Calculated properties

1. SrBi$_3$ (111) (Pm-3m, #221), 8.6 Å thick: vdW-DF-cx E$_{surf}$ 0.6 J m⁻²
2. L10 CoPt (P4/mmm), (110) surface, 9.5 Å film: MEAM (force field) E$_{surf}$ 2.4 J m⁻²